triclinic Cs2Sb2TeS3 (P-1), tin-on-antimony substitution (Sn_Sb) / derived from HSE06, and from the study of a defect (r²SCAN+rVV10, against HSE06's band edges, with one trapped carrier's self-interaction removed) / depth of the dopant acceptor level from the nearest band edge 0.95 eV
orthorhombic Mg2HgTe3 (Pnnm), lithium-on-magnesium substitution (Li_Mg) / derived from HSE06, and from the study of a defect (r²SCAN+rVV10, against HSE06's band edges) / depth of the dopant acceptor level from the nearest band edge 0.41 eV
Zn2AsBr (Pna21), Li on Zn's site / derived from HSE06, and from the study of a defect (r²SCAN+rVV10, against HSE06's band edges, with one trapped carrier's self-interaction removed) / depth of the dopant acceptor level from the nearest band edge 0.95 eV
triclinic TeSe3O (P1), antimony-on-tellurium substitution (Sb_Te) / derived from HSE06, and from the study of a defect (r²SCAN+rVV10, against HSE06's band edges, with one trapped carrier's self-interaction removed) / depth of the dopant acceptor level from the nearest band edge 0.11 eV
orthorhombic ZnAlON (Pmn21), beryllium-on-aluminum substitution (Be_Al) / derived from HSE06, and from the study of a defect (r²SCAN, against HSE06's band edges, with one trapped carrier's self-interaction removed) / depth of the dopant acceptor level from the nearest band edge 1.68 eV
tetragonal Y3Si6N11 (P4bm), boron-on-silicon substitution (B_Si) / derived from HSE06, and from the study of a defect (r²SCAN, against HSE06's band edges, with one trapped carrier's self-interaction removed) / depth of the dopant acceptor level from the nearest band edge 0.77 eV
cubic ordered Mg0.75Zn0.25S (P-43m), lithium-on-magnesium substitution (Li_Mg) / derived from HSE06, and from the study of a defect (r²SCAN, against HSE06's band edges, with one trapped carrier's self-interaction removed) / depth of the dopant acceptor level from the nearest band edge 1.13 eV
monoclinic Rb2CuNbOTe3 (P21/c), antimony-on-tellurium substitution (Sb_Te) / derived from HSE06, and from the study of a defect (r²SCAN, against HSE06's band edges, with one trapped carrier's self-interaction removed) / depth of the dopant acceptor level from the nearest band edge 0.81 eV
tetragonal K5AgO2S (P4/mmm), nitrogen-on-oxygen substitution (N_O) / derived from HSE06, and from the study of a defect (r²SCAN+rVV10, against HSE06's band edges) / depth of the dopant acceptor level from the nearest band edge 0.63 eV
Ca12Ga8Al3Si12AsN36 (P1), B on Si's site / derived from HSE06, and from the study of a defect (r²SCAN, against HSE06's band edges) / depth of the dopant acceptor level from the nearest band edge 1.80 eV
tetragonal CsLuSi4Te10 (I-4), boron-on-silicon substitution (B_Si) / derived from HSE06, and from the study of a defect (r²SCAN, against HSE06's band edges) / depth of the dopant acceptor level from the nearest band edge 0.85 eV
triclinic CsAlAs2SeS4 (P1), germanium-on-arsenic substitution (Ge_As) / derived from HSE06, and from the study of a defect (r²SCAN, against HSE06's band edges, with one trapped carrier's self-interaction removed) / depth of the dopant acceptor level from the nearest band edge 1.26 eV
SrGeSi5N8 (Cm), B on Si's site / derived from HSE06, and from the study of a defect (r²SCAN, against HSE06's band edges) / depth of the dopant acceptor level from the nearest band edge 1.54 eV
orthorhombic CuMgAsO4 (Cmcm), lithium-on-magnesium substitution (Li_Mg) / derived from HSE06, and from the study of a defect (r²SCAN, against HSE06's band edges, with one trapped carrier's self-interaction removed) / depth of the dopant acceptor level from the nearest band edge 0.78 eV
orthorhombic K2MgZn5O7 (Pmn21), lithium-on-zinc substitution (Li_Zn) / derived from HSE06, and from the study of a defect (r²SCAN, against HSE06's band edges, with one trapped carrier's self-interaction removed) / depth of the dopant acceptor level from the nearest band edge 0.82 eV
Zn6As3Br2Cl (Pbam), Li on Zn's site / derived from HSE06, and from the study of a defect (r²SCAN+rVV10, against HSE06's band edges) / depth of the dopant acceptor level from the nearest band edge 1.09 eV
monoclinic Se2O5 (P21/c), arsenic-on-selenium substitution (As_Se) / derived from HSE06, and from the study of a defect (r²SCAN+rVV10, against HSE06's band edges, with one trapped carrier's self-interaction removed) / depth of the dopant acceptor level from the nearest band edge 1.50 eV
orthorhombic AcVO4 (Cmce), silicon-on-vanadium substitution (Si_V) / derived from HSE06, and from the study of a defect (r²SCAN, against HSE06's band edges, with one trapped carrier's self-interaction removed) / depth of the dopant acceptor level from the nearest band edge 1.84 eV
monoclinic ordered Mg0.125Zn0.875O (Cm), lithium-on-zinc substitution (Li_Zn) / derived from HSE06, and from the study of a defect (r²SCAN, against HSE06's band edges, with one trapped carrier's self-interaction removed) / depth of the dopant acceptor level from the nearest band edge 0.52 eV
orthorhombic CdZn2O3 (Cmc21), lithium-on-zinc substitution (Li_Zn) / derived from HSE06, and from the study of a defect (r²SCAN+rVV10, against HSE06's band edges, with one trapped carrier's self-interaction removed) / depth of the dopant acceptor level from the nearest band edge 0.19 eV
orthorhombic Ba2CaH6 (Pnma), cesium-on-barium substitution (Cs_Ba) / derived from HSE06, and from the study of a defect (r²SCAN+rVV10, against HSE06's band edges) / depth of the dopant acceptor level from the nearest band edge 1.75 eV
tetragonal Zn2PI (I-42d), lithium-on-zinc substitution (Li_Zn) / derived from HSE06, and from the study of a defect (r²SCAN, against HSE06's band edges, with one trapped carrier's self-interaction removed) / depth of the dopant acceptor level from the nearest band edge 0.75 eV
orthorhombic YAl15N16 (Pmm2), beryllium-on-aluminum substitution (Be_Al) / derived from HSE06, and from the study of a defect (r²SCAN, against HSE06's band edges) / depth of the dopant acceptor level from the nearest band edge 1.58 eV
tetragonal HgCd2SiO5 (P4/nmm), sodium-on-cadmium substitution (Na_Cd) / derived from HSE06, and from the study of a defect (r²SCAN, against HSE06's band edges, with one trapped carrier's self-interaction removed) / depth of the dopant acceptor level from the nearest band edge 0.68 eV